First-principles data

When Bi1 Fe1 O6 Pb1 Sr1 [F-43m] is calculated with WC (remark: not the ground state; doubtful), the N(E) within ~0.2 eV of E_F is 0.208 states/eV per atom and the degree of spin polarisation around E_F is -81.39 %.
We ran GGA-PBE on Mo1 Ru1 [P-6m2] ((0001)-plane biaxial strain: +1.6%) and found that its N(E) within ~0.2 eV of E_F is 1.060 states/eV per atom, its average band velocity magnitude at E_F is 4.440 10⁵ m/s and its avg. in-plane stress (+ = tension) is 7.857 GPa.